Calculated properties

Within r2SCAN+U, orthorhombic MgVF₄ in Cmmm (at T = 300 K) is found to have a lattice thermal conductivity within one 100 nm grain (a) of 11 W/(m K), a lattice thermal conductivity within one 100 nm grain (b) of 10 W/(m K) and a lattice thermal conductivity within one 100 nm grain (c) of 17 W/(m K).